DFT results

We ran HSE06's gap, shifted by Allen-Heine-Cardona theory (r2SCAN) and a learned potential's expansion (of a structure that only it relaxed) on KMgBi in P4/nmm and found that its renormalised energy gap at 300 K based on r2SCAN phonons is 0.79 eV.